Computed values

At the DFT-r2SCAN level, Ru at the Σ17 (530)[001] symmetrical tilt grain boundary in body-centred cubic Mo (solute coverage of one atom per 0.87 nm²) (remark: not checked against measurements) shows a ΔE_seg,FS from substitutional bulk Mo, solute in as-cleaved position, negative if bound of -0.93 eV.